DFT results

Within mBJ, KCrAs$_{2}$S$_{7}$ (C2) is found to have a total magnetic moment per atom of 0.27 μB per atom.
CrAlO$_{2}$Cl$_{2}$ (Pmm2) (+3% axial strain in the [010] direction) was studied in LDA (VWN), where its total magnetic moment per atom equals 0.50 μB per atom.
Within r2SCAN meta-GGA, manganese molybdenum boride (MnMoB2) (I-4m2, no. 119) (on the lattice of WMoB2) is found to have a total magnetic moment per atom of 0.60 μB per atom.
hexagonal WVS2Se2 (P-6m2) was studied in LDA (VWN), where its total magnetic moment per atom equals 0.09 μB per atom.